First-principles data

* MoCo3Si5 (I-4m2), Ru substituting for Co (next to 8 Si), 1 in 12: SevenNet-0 (machine-learned potential) substitution energy 0.67 eV
* Zr5Si3N (P6_3/mcm), Hf substituting for Zr (8-fold site), 1 in every 20 substituted: DFT (PBEsol) substitution energy 0.08 eV